| Compound | Symmetry | Case | Method | Strain-induced change in total energy [meV atom⁻¹] | Mean in-plane normal stress in the tension-positive convention [GPa] |
|---|---|---|---|---|---|
| YCuSnS3 | P21/m | +3% biaxial strain in the (001) plane, other dimensions held | PBEsol | 11.29 | 2.726 |